DFT results

The etch step CH3Cl(g) → CH3 (on 1 N) + Cl (on 1 Si), with the surface's N-Si parted (CH3Cl breaking its C-Cl bond) on unpassivated β-Si3N4 (10-10) surface (A_cell = 1.32 nm²) was studied in transition-state theory on r²SCAN+rVV10 (remark: not checked against measurements), where its log10 of the rate constant of crossing the barrier in s⁻¹ (from the adsorbed state, 25 °C) equals 3.2, its log10 of the rate constant of crossing the barrier in s⁻¹ (from the adsorbed state, 250 °C) equals 7.0 and its log10 of the rate constant of crossing the barrier in s⁻¹ (from the adsorbed state, 600 °C) equals 9.0.
Within transition-state theory on r²SCAN+rVV10, the etch step (*Si)SiCl3 → *SiCl + SiCl2(g) (SiCl2 leaving; once the site has reacted with 2 HCl) on Si(100)-(2×1) slab fully H-capped at the dimers, one H per dimer atom (1.18 nm² slab cell) (remark: this method missed its lab check on barriers; the products lie above the transition state) is found to have a log10 of the rate constant of crossing the barrier in s⁻¹ (25 °C) of -15.0, a log10 of the rate constant of crossing the barrier in s⁻¹ (250 °C) of -2.7 and a log10 of the rate constant of crossing the barrier in s⁻¹ (600 °C) of 3.8.
The reaction CH3* + H* → CH4(g) (recombinative desorption) at two neighbouring atoms of a step's edge (Si-CH3 and Ge-H) on otherwise H-covered Si(001)-(2×1) with SB steps (nonrebonded) (in-plane supercell area 4.73 nm²) was studied in transition-state theory on r²SCAN+rVV10 (remark: this method missed its lab check on barriers; a spin crossing wasn't calculated; a state with two lone dangling bonds may have a lower, spin-polarized form), where its log10 of the rate constant of crossing the barrier in s⁻¹ (400 °C) equals -6.6, its log10 of the rate constant of crossing the barrier in s⁻¹ (600 °C) equals -2.1, its log10 of the rate constant of crossing the barrier in s⁻¹ (800 °C) equals 0.7 and its log10 of the rate constant of crossing the barrier in s⁻¹ (1000 °C) equals 2.7.
Within transition-state theory on HSE06-D3(BJ)//r²SCAN+rVV10, the ligand transfer F* + Al(CH3)3 → CH3* + AlF(CH3)2, which hands CH3 to a top Hf atom (originally bonded to 6 F) on HfF4(100) (1.52 nm² cell) (remark: r2SCAN+rVV10 missed its lab check on barriers; a higher saddle may lie on the way; the products lie above the transition state) is found to have a log10 of the rate constant of crossing the barrier in s⁻¹ (from the adsorbed state, 150 °C) of 10.8, a log10 of the rate constant of crossing the barrier in s⁻¹ (from the adsorbed state, 250 °C) of 11.2 and a log10 of the rate constant of crossing the barrier in s⁻¹ (from the adsorbed state, 350 °C) of 11.4.
The reaction SiH2* → Si* + H2(g) (elimination from an adsorbed fragment; the group's H leaves with one of its own H atoms) bridging neighbouring atoms of two dimers in one row (Ge and Ge) on otherwise H-covered Ge(001)-2×1 (2.56 nm² cell) was studied in transition-state theory on r²SCAN+rVV10 (remark: not checked against measurements), where its log10 of the rate constant of crossing the barrier in s⁻¹ (300 °C) equals -3.0, its log10 of the rate constant of crossing the barrier in s⁻¹ (400 °C) equals -0.5 and its log10 of the rate constant of crossing the barrier in s⁻¹ (500 °C) equals 1.3.
The reaction BH3(g) → BH2* + H* (dissociative adsorption) at the two atoms of one dimer (bare Ge and bare Ge) on clean 2×1 surface of pseudomorphic Ge0.875Sn0.125(001) with the Ge in-plane lattice parameter (in-plane strain −1.9%) (in-plane supercell area 2.56 nm²) was studied in transition-state theory on r²SCAN+rVV10 (remark: this method missed its lab check on barriers; one random arrangement of the alloy), where its log10 of the rate constant of crossing the barrier in s⁻¹ (from the adsorbed state, 300 °C) equals 12.0 and its log10 of the rate constant of crossing the barrier in s⁻¹ (from the adsorbed state, 400 °C) equals 12.2.
The reaction Cl* + H* → HCl(g) (recombinative desorption) at the two atoms of one dimer (Si-Cl and Si-H) on otherwise H-covered Si(001)-2×1, with one Ga atom just under the site (2.36 nm² cell) was studied in transition-state theory on rev-vdW-DF2//r²SCAN+rVV10 (remark: r2SCAN+rVV10 missed its lab check on barriers), where its log10 of the rate constant of crossing the barrier in s⁻¹ (400 °C) equals -2.3, its log10 of the rate constant of crossing the barrier in s⁻¹ (600 °C) equals 1.3, its log10 of the rate constant of crossing the barrier in s⁻¹ (800 °C) equals 3.6 and its log10 of the rate constant of crossing the barrier in s⁻¹ (1000 °C) equals 5.1.
Within transition-state theory on r²SCAN+rVV10, the reaction CH3* + H* → CH2* + H2(g) (elimination from an adsorbed fragment; the group's H leaves with the other site's H, and its C atom bonds to that site) at two neighbouring atoms of a step's edge (Si-CH3 and Si-H) on otherwise H-covered 4H-SiC(000-1) with bilayer steps (2.62 nm² cell) (remark: not checked against measurements) is found to have a log10 of the rate constant of crossing the barrier in s⁻¹ (1100 °C) of -0.2, a log10 of the rate constant of crossing the barrier in s⁻¹ (1350 °C) of 2.0 and a log10 of the rate constant of crossing the barrier in s⁻¹ (1600 °C) of 3.6.
The reaction SiH4(g) → SiH3* + H* (dissociative adsorption) at the two atoms of one dimer (bare Si and bare Si) on clean Si(001)-2×1, with one As atom just under the site (2.36 nm² cell) was studied in transition-state theory on rev-vdW-DF2//r²SCAN+rVV10 (remark: r2SCAN+rVV10 missed its lab check on barriers), where its log10 of the rate constant of crossing the barrier in s⁻¹ (from the adsorbed state, 800 °C) equals 10.4.
Within transition-state theory on HSE06-D3(BJ)//r²SCAN+rVV10, the reaction O-H* + Si(nPr)Cl3 → O-SiCl3* + C3H8 (first ligand exchange) on amorphous SiO2 with 4.1 OH/nm² (in-plane supercell area 1.45 nm²) (remark: r2SCAN+rVV10 missed its lab check on barriers; one patch of a glass that a learned potential made) is found to have a log10 of the rate constant of crossing the barrier in s⁻¹ (from the adsorbed state, 300 °C) of -5.9 and a log10 of the rate constant of crossing the barrier in s⁻¹ (from the adsorbed state, 400 °C) of -3.2.
Within transition-state theory on rev-vdW-DF2//r²SCAN+rVV10, the etch step *IrF3 + *F → IrF4(g) (the Ir is an adatom, and takes F from the terrace) on Ir(111) with 8.8×10¹⁴ F/cm² on its terrace (1.02 nm² slab cell) (remark: not checked against measurements; its electronic state is in doubt; the products lie above the transition state) is found to have a log10 of the rate constant of crossing the barrier in s⁻¹ (25 °C) of -2.1, a log10 of the rate constant of crossing the barrier in s⁻¹ (250 °C) of 4.3 and a log10 of the rate constant of crossing the barrier in s⁻¹ (600 °C) of 7.7.
Within transition-state theory on r²SCAN+rVV10, the etch step *AgBr + *Br → AgBr2(g) (the Ag is an adatom, and takes Br from the terrace) on Ag(111) with 0.9×10¹⁴ Br/cm² on its terrace (1.15 nm² slab cell) (remark: not checked against measurements; the products lie above the transition state) is found to have a log10 of the rate constant of crossing the barrier in s⁻¹ (25 °C) of 11.6, a log10 of the rate constant of crossing the barrier in s⁻¹ (250 °C) of 12.0 and a log10 of the rate constant of crossing the barrier in s⁻¹ (600 °C) of 12.1.
The reaction O-SiMe3* + ZnEt2 → O-ZnEt* + SiMe3Et (inhibitor's displacement; following O-H* + SiMe3(NMe2) → O-SiMe3* + HNMe2; the grafted Si is bonded to one O of the surface) on hydroxylated α-Al2O3(0001) with 15.3 bridging OH/nm² (in-plane supercell area 1.37 nm²) was studied in transition-state theory on rev-vdW-DF2//r²SCAN+rVV10 (remark: not checked against measurements; a lower path may exist), where its log10 of the rate constant of crossing the barrier in s⁻¹ (from the adsorbed state, 100 °C) equals -32.4, its log10 of the rate constant of crossing the barrier in s⁻¹ (from the adsorbed state, 200 °C) equals -22.8, its log10 of the rate constant of crossing the barrier in s⁻¹ (from the adsorbed state, 300 °C) equals -16.5 and its log10 of the rate constant of crossing the barrier in s⁻¹ (from the adsorbed state, 400 °C) equals -12.1.
Within transition-state theory on HSE06-D3(BJ)//r²SCAN+rVV10, the reaction O-H* + HfCl4 → O-HfCl3* + HCl (first ligand exchange) on hydroxylated cubic bixbyite In2O3(111) with 3.4 bridging OH groups per nm² (in-plane supercell area 1.78 nm²) (remark: r2SCAN+rVV10 missed its lab check on barriers; the products lie above the transition state; the saddle may be that of another motion) is found to have a log10 of the rate constant of crossing the barrier in s⁻¹ (from the adsorbed state, 100 °C) of -4.9, a log10 of the rate constant of crossing the barrier in s⁻¹ (from the adsorbed state, 200 °C) of -1.0, a log10 of the rate constant of crossing the barrier in s⁻¹ (from the adsorbed state, 300 °C) of 1.6 and a log10 of the rate constant of crossing the barrier in s⁻¹ (from the adsorbed state, 400 °C) of 3.4.
Within transition-state theory on HSE06-D3(BJ)//r²SCAN+rVV10, the reaction Ge (adatom) + Al (top layer) → Ge (top layer) + Al (adatom) (an adatom's exchange into the top layer) on adsorbate-free AlN(10-10) (in-plane supercell area 1.23 nm²) (remark: not checked against measurements) is found to have a log10 of the rate constant of crossing the barrier in s⁻¹ (1100 °C) of 3.7, a log10 of the rate constant of crossing the barrier in s⁻¹ (1350 °C) of 5.1 and a log10 of the rate constant of crossing the barrier in s⁻¹ (1600 °C) of 6.2.
The reaction N-AlMe(OiPr)* + H → N-AlMe* + iPrOH (ligand's removal by a hydrogen atom; following N-H* + AlMe2(OiPr) → N-AlMe(OiPr)* + CH4; the grafted Al is bonded to one N and one NH2 of the surface) on AlN(10-10), outermost Al atoms each bonded to one NH2, outermost N atoms each bonded to one H (in-plane supercell area 0.93 nm²) was studied in transition-state theory on r²SCAN+rVV10 (remark: not checked against measurements; the products lie above the transition state), where its log10 of the rate constant of crossing the barrier in s⁻¹ (from the adsorbed state, 300 °C) equals 6.9 and its log10 of the rate constant of crossing the barrier in s⁻¹ (from the adsorbed state, 400 °C) equals 7.7.
The reaction O-H* + MoO2Cl2 → O-MoO2Cl* + HCl (first ligand exchange) on hydroxylated wurtzite ZnO(0001), with 5.6 bridging OH per nm² (1.08 nm² cell) was studied in transition-state theory on RPBE//r²SCAN+rVV10 (remark: r2SCAN+rVV10 missed its lab check on barriers; a higher saddle may lie on the way; a more strongly bound state lies off this path; other bonds change too; the polar slab has an unscreened field; the products lie above the transition state), where its log10 of the rate constant of crossing the barrier in s⁻¹ (from the adsorbed state, 100 °C) equals 0.0, its log10 of the rate constant of crossing the barrier in s⁻¹ (from the adsorbed state, 200 °C) equals 2.9, its log10 of the rate constant of crossing the barrier in s⁻¹ (from the adsorbed state, 300 °C) equals 4.8 and its log10 of the rate constant of crossing the barrier in s⁻¹ (from the adsorbed state, 400 °C) equals 6.1.
Within transition-state theory on RPBE//r²SCAN+rVV10, the reaction O-H* + ZrCl4 → O-ZrCl3* + HCl (first ligand exchange) on hydroxylated monoclinic HfO2(001), with 7.6 bridging OH per nm² (A_cell = 1.06 nm²) (remark: r2SCAN+rVV10 missed its lab check on barriers; a higher saddle may lie on the way; a lower path may exist; the products lie above the transition state) is found to have a log10 of the rate constant of crossing the barrier in s⁻¹ (from the adsorbed state, 100 °C) of -0.1, a log10 of the rate constant of crossing the barrier in s⁻¹ (from the adsorbed state, 200 °C) of 2.7, a log10 of the rate constant of crossing the barrier in s⁻¹ (from the adsorbed state, 300 °C) of 4.5 and a log10 of the rate constant of crossing the barrier in s⁻¹ (from the adsorbed state, 400 °C) of 5.8.
Within transition-state theory on r²SCAN+rVV10, the reaction H* + H* → H2(g) (recombinative desorption) at the two atoms of one dimer (Ge-H and Ge-H) on otherwise clean Si0.75Ge0.25(001)-(2×1) strained to the Si lattice constant (−1.0%) (in-plane supercell area 2.36 nm²) (remark: this method missed its lab check on barriers; a higher saddle may lie on the way; one random arrangement of the alloy; other bonds change too; the surface rearranged as it relaxed) is found to have a log10 of the rate constant of crossing the barrier in s⁻¹ (400 °C) of -0.8, a log10 of the rate constant of crossing the barrier in s⁻¹ (600 °C) of 2.5, a log10 of the rate constant of crossing the barrier in s⁻¹ (800 °C) of 4.6 and a log10 of the rate constant of crossing the barrier in s⁻¹ (1000 °C) of 6.1.
Within transition-state theory on rev-vdW-DF2//r²SCAN+rVV10, the etch step *Ti + *F → TiF(g) (the Ti is an adatom, and takes F from the terrace) on Ti(0001) with 0.8×10¹⁴ F/cm² on its terrace (1.19 nm² slab cell) (remark: not checked against measurements; a higher saddle may lie on the way; its electronic state is in doubt; r2SCAN+rVV10's magnetism here may be an artefact; the products lie above the transition state) is found to have a log10 of the rate constant of crossing the barrier in s⁻¹ (25 °C) of 4.8, a log10 of the rate constant of crossing the barrier in s⁻¹ (250 °C) of 8.2 and a log10 of the rate constant of crossing the barrier in s⁻¹ (600 °C) of 10.0.
The etch step *RuO3 + *Cl → RuO3Cl(g) (the Ru is an adatom, and takes Cl from the terrace) on Ru(0001) with 1.0×10¹⁴ Cl/cm² on its terrace (1.01 nm² slab cell) was studied in transition-state theory on r²SCAN+rVV10 (remark: not checked against measurements; a higher saddle may lie on the way; a lower path may exist; a structure isn't fully relaxed; the products lie above the transition state), where its log10 of the rate constant of crossing the barrier in s⁻¹ (25 °C) equals -4.2, its log10 of the rate constant of crossing the barrier in s⁻¹ (250 °C) equals 3.3 and its log10 of the rate constant of crossing the barrier in s⁻¹ (600 °C) equals 7.4.
The etch step *MoO2 + *Cl → MoO2Cl(g) (the Mo is an adatom, and takes Cl from the terrace) on Mo(110) with 3.6×10¹⁴ Cl/cm² on its terrace (1.12 nm² slab cell) was studied in transition-state theory on r²SCAN+rVV10 (remark: not checked against measurements; a higher saddle may lie on the way; the products lie above the transition state), where its log10 of the rate constant of crossing the barrier in s⁻¹ (25 °C) equals 2.6, its log10 of the rate constant of crossing the barrier in s⁻¹ (250 °C) equals 6.9 and its log10 of the rate constant of crossing the barrier in s⁻¹ (600 °C) equals 9.2.
Within transition-state theory on RPBE//r²SCAN+rVV10, the reaction C5H5* + H* → CpH (ligand's removal by adsorbed hydrogen; following CpH → C5H5* + H*) on bare Rh(111) (0.99 nm² cell) (remark: not checked against measurements; its electronic state is in doubt; r2SCAN+rVV10's magnetism here may be an artefact; the products lie above the transition state) is found to have a log10 of the rate constant of crossing the barrier in s⁻¹ (100 °C) of 1.2, a log10 of the rate constant of crossing the barrier in s⁻¹ (200 °C) of 3.8, a log10 of the rate constant of crossing the barrier in s⁻¹ (300 °C) of 5.4 and a log10 of the rate constant of crossing the barrier in s⁻¹ (400 °C) of 6.6.
The reaction CH3* + H* → CH2* + H2(g) (elimination from an adsorbed fragment; the group's H leaves with the other site's H) at two bonded surface atoms (Ga-CH3 and N-H) on otherwise clean GaN(10-10) (1.32 nm² cell) was studied in transition-state theory on HSE06-D3(BJ)//r²SCAN+rVV10 (remark: not checked against measurements), where its log10 of the rate constant of crossing the barrier in s⁻¹ (700 °C) equals -10.7, its log10 of the rate constant of crossing the barrier in s⁻¹ (900 °C) equals -6.6 and its log10 of the rate constant of crossing the barrier in s⁻¹ (1100 °C) equals -3.6.